{"compound": "wurtzite GaN", "space_group": "P63mc", "system": "Mn on Ga's site next to Si on Ga's site, charge 0, spin 5/2, about Cs symmetry, nucleus: Ga with 4 N at 1.91 to 1.97 Å, 3.19 Å from the atom with the most spin, mean of 2 alike", "method": "HSE06", "⁶⁹Ga quadrupole coupling constant [MHz]": -11.2, "electric field gradient asymmetry parameter": 0.21, "net spin within the atom's Voronoi cell [electrons]": 0.007, "Ns↑ − Ns↓ in the atom's PAW sphere [electrons]": 0.002, "atomic p spin population ρp (PAW sphere) [electrons]": 0.003, "atomic d spin population ρd (PAW sphere) [electrons]": 0.002}